DFT results

Task: estimate the HSE06 result for a neutral Si vacancy (9-fold site) in Ti3Ni4Si4 (C2/m) (33-atom cell, from the pure elements) (remark: doubtful: it includes the strain energy of another functional's geometry).
Answer: formation energy E_f 3.74 eV

Q: What does vdW-DF-cx give for In2Ni4Sr (I4/mcm) (remark: doubtful: it includes the strain energy of another functional's geometry)?
A: The E_form is -0.15 eV per atom.

Q: What does HSE06 give for a neutral Ti-on-Bi antisite defect in BiTi7 (I4/mmm) (32 atoms per supercell)?
A: The mean density of states in a window of roughly ±0.4 eV centred on EF is 0.807 states/eV per atom.

Q: What does PBEsol give for Ta4Mo2Zn3Ga (Amm2)?
A: The E_form is -0.01 eV per atom.

Q: What does SevenNet-0 (machine-learned potential) give for the (11-20) surface plane of Ga2CuNi3Zr2 (P3m1) (6.1 Å slab)?
A: The surface energy γ is 1.43 J m⁻².

Task: estimate the B3PW91 result for LiBC2O4F2 (Cmcm).
Answer: theoretical largest energy gap near the Fermi level 5.982 eV and theoretical E_LUMO − E_HOMO 5.982 eV

Q: What does EAM (force field) give for Ni6CoFe (Cmcm)?
A: The atomic volume is 11.0 Å^3/atom.

Q: What does r2SCAN give for a neutral Co vacancy (site 1 of 4) in Ti3TaCo8 (R3m) (36-atom cell) (remark: doubtful)?
A: The mean density of states in a window of roughly ±0.4 eV centred on EF is 1.173 states/eV per atom, the spin polarization ratio near the Fermi energy is -22.29 %, the net μ_spin per cell is 23.82 μB and the largest local spin magnetic moment μ_spin is 1.594 μB.